First-principles data

crystal, space group, system, functional, remark, result
monoclinic Mg3TeSe2, Cc, -, r²SCAN, -, lattice thermal conductivity in its best direction at 300 K by the Boltzmann equation in r2SCAN 11.27 W/(m K)
monoclinic KLiZnO2, C2/m, -, r²SCAN+rVV10, -, lattice thermal conductivity in its best direction at 300 K by the Boltzmann equation in r2SCAN 6.66 W/(m K); share of the lattice thermal conductivity in r2SCAN with dispersion forces at 300 K that is left in grains of 50 nm 68.9 %
Ge(TeO3)2, P21/c, -, r²SCAN, -, lattice thermal conductivity in its best direction at 300 K by the Boltzmann equation in r2SCAN 11.24 W/(m K)
monoclinic CuTaO3, C2/m, -, r²SCAN, -, lattice thermal conductivity in its best direction at 300 K by the Boltzmann equation in r2SCAN 5.05 W/(m K)
cubic Ca2Ta2O7 (calcium pyrotantalate), Fd-3m, -, r²SCAN, -, lattice thermal conductivity in its best direction at 300 K by the Boltzmann equation in r2SCAN 3.29 W/(m K)
Al2SiTe, Pna21, temperature: 300, r²SCAN+rVV10, -, lattice thermal conductivity in its best direction at 300 K by the Boltzmann equation in r2SCAN 12.80 W/(m K); mean lattice thermal conductivity with one isotope of each element at 300 K by the Boltzmann equation in r2SCAN 12.59 W/(m K); share of the heat-carrying phonons' scattering that is by four-phonon collisions at 300 K by the Boltzmann equation in r2SCAN 7.0 %; free path beyond which half of the heat is carried at 300 K by the Boltzmann equation in r2SCAN 186.6 nm; lattice thermal conductivity along a at 300 K by the Boltzmann equation in r2SCAN 12.20 W/(m K); lattice thermal conductivity along b at 300 K by the Boltzmann equation in r2SCAN 12.80 W/(m K)
monoclinic Sr2InTaO6, P2_1/c, -, r²SCAN, -, lattice thermal conductivity in its best direction at 300 K by the Boltzmann equation in r2SCAN 4.23 W/(m K)
orthorhombic CaLu2O4, Cmcm, -, r²SCAN, -, lattice thermal conductivity in its best direction at 300 K by the Boltzmann equation in r2SCAN 10.05 W/(m K)
orthorhombic MgCd2O3, Cmc2_1, -, r²SCAN, -, lattice thermal conductivity in its best direction at 300 K by the Boltzmann equation in r2SCAN 11.09 W/(m K); mean lattice thermal conductivity with one isotope of each element at 300 K by the Boltzmann equation in r2SCAN 8.91 W/(m K); share of the heat-carrying phonons' scattering that is by four-phonon collisions at 300 K by the Boltzmann equation in r2SCAN 11.2 %; free path beyond which half of the heat is carried at 300 K by the Boltzmann equation in r2SCAN 71.2 nm; lattice thermal conductivity along a at 300 K by the Boltzmann equation in r2SCAN 6.68 W/(m K); lattice thermal conductivity along b at 300 K by the Boltzmann equation in r2SCAN 8.25 W/(m K)
tetragonal Sr2ZrO4, P4_2/ncm, -, r²SCAN, -, lattice thermal conductivity in its best direction at 300 K by the Boltzmann equation in r2SCAN 2.37 W/(m K)
orthorhombic RbAs, P2_12_12_1, -, r²SCAN+rVV10, -, lattice thermal conductivity in its best direction at 300 K by the Boltzmann equation in r2SCAN 0.83 W/(m K)
monoclinic Pt2Se3, C2/m, temperature: 300, r²SCAN, "without scattering by electrons; metallic, and in good metals electrons carry most of the heat; the lattice part leaves out scattering by electrons, so may be too high", lattice thermal conductivity in its best direction at 300 K by the Boltzmann equation in r2SCAN 1.70 W/(m K); mean lattice thermal conductivity with one isotope of each element at 300 K by the Boltzmann equation in r2SCAN 1.20 W/(m K); lattice thermal conductivity along a at 300 K by the Boltzmann equation in r2SCAN 0.86 W/(m K); lattice thermal conductivity along b at 300 K by the Boltzmann equation in r2SCAN 1.70 W/(m K); lattice thermal conductivity along c at 300 K by the Boltzmann equation in r2SCAN 0.82 W/(m K)
monoclinic SmMoO4Cl, C2/m, -, r²SCAN, -, lattice thermal conductivity in its best direction at 300 K by the Boltzmann equation in r2SCAN 2.10 W/(m K)
orthorhombic SrBiO2I, Cmcm, -, r²SCAN+rVV10, -, lattice thermal conductivity in its best direction at 300 K by the Boltzmann equation in r2SCAN 6.10 W/(m K)
B6As, R-3m, -, r²SCAN, -, lattice thermal conductivity in its best direction at 300 K by the Boltzmann equation in r2SCAN 147.90 W/(m K)
orthorhombic TlCuHfSe3, Cmcm, -, r²SCAN, -, lattice thermal conductivity in its best direction at 300 K by the Boltzmann equation in r2SCAN 1.41 W/(m K)
orthorhombic BaMg2O3, Cmc2_1, temperature: 300, r²SCAN, -, lattice thermal conductivity in its best direction at 300 K by the Boltzmann equation in r2SCAN 6.40 W/(m K); mean lattice thermal conductivity with one isotope of each element at 300 K by the Boltzmann equation in r2SCAN 5.68 W/(m K); share of the heat-carrying phonons' scattering that is by four-phonon collisions at 300 K by the Boltzmann equation in r2SCAN 9.5 %; free path beyond which half of the heat is carried at 300 K by the Boltzmann equation in r2SCAN 41.1 nm; lattice thermal conductivity along a at 300 K by the Boltzmann equation in r2SCAN 5.27 W/(m K); lattice thermal conductivity along b at 300 K by the Boltzmann equation in r2SCAN 5.14 W/(m K)
tetragonal Ag2CdGeSe4, I-4, temperature: 300, r²SCAN, -, lattice thermal conductivity in its best direction at 300 K by the Boltzmann equation in r2SCAN 0.47 W/(m K); mean lattice thermal conductivity with one isotope of each element at 300 K by the Boltzmann equation in r2SCAN 0.45 W/(m K); share of the heat-carrying phonons' scattering that is by four-phonon collisions at 300 K by the Boltzmann equation in r2SCAN 36.0 %; free path beyond which half of the heat is carried at 300 K by the Boltzmann equation in r2SCAN 5.8 nm; lattice thermal conductivity along a at 300 K by the Boltzmann equation in r2SCAN 0.43 W/(m K); lattice thermal conductivity along b at 300 K by the Boltzmann equation in r2SCAN 0.43 W/(m K)
wurtzite magnesium telluride, -, temperature: 300, r²SCAN, -, lattice thermal conductivity in its best direction at 300 K by the Boltzmann equation in r2SCAN 18.45 W/(m K); mean lattice thermal conductivity with one isotope of each element at 300 K by the Boltzmann equation in r2SCAN 17.09 W/(m K); share of the heat-carrying phonons' scattering that is by four-phonon collisions at 300 K by the Boltzmann equation in r2SCAN 20.9 %; free path beyond which half of the heat is carried at 300 K by the Boltzmann equation in r2SCAN 112.0 nm; lattice thermal conductivity along a at 300 K by the Boltzmann equation in r2SCAN 15.09 W/(m K); lattice thermal conductivity along b at 300 K by the Boltzmann equation in r2SCAN 15.09 W/(m K)
orthorhombic RaZn2O3, Immm, -, r²SCAN, -, lattice thermal conductivity in its best direction at 300 K by the Boltzmann equation in r2SCAN 3.52 W/(m K)
tetragonal ordered Mg0.5Cd0.5Se, P-4m2, -, r²SCAN+rVV10, -, lattice thermal conductivity in its best direction at 300 K by the Boltzmann equation in r2SCAN 7.22 W/(m K)
tetragonal AgAlSnSe4, I-4, -, r²SCAN+rVV10, -, lattice thermal conductivity in its best direction at 300 K by the Boltzmann equation in r2SCAN 2.10 W/(m K)
Hf3ZrO8, I-42m, -, r²SCAN, -, lattice thermal conductivity in its best direction at 300 K by the Boltzmann equation in r2SCAN 3.29 W/(m K)
rhombohedral ordered CdTe0.8S0.2, R3m, -, r²SCAN+rVV10, -, lattice thermal conductivity in its best direction at 300 K by the Boltzmann equation in r2SCAN 3.27 W/(m K)